Calculated properties

Within DFT-r2SCAN, RhNi2Li3O6 (C2/m) (remark: the magnetic order is undecided) is found to have a largest site-resolved magnetic moment of 1.07 μB, a saturation magnetization of 0.22 T, an abs(P(EF)) of 100 % and an energy advantage of parallel spin alignment over the best alternative arrangement of 2 meV per magnetic atom.